Calculated properties

## Ca-Hf co-doped h-BN-like GaN (8.33% Ca, 8.33% Hf of cation sites), constrained to be planar, in-plane lattice fixed to that of wurtzite (0001) at 0% biaxial strain, one Ga40Ca4Hf4N48 special quasirandom structure
HSE06 on r²SCAN+rVV10 geometries results
remark: not checked against measurements
top of the valence band relative to that in the wurtzite film after aligning at the anion sites: 0.41 eV
bottom of the conduction band relative to that in the wurtzite film after aligning at the anion sites: 0.19 eV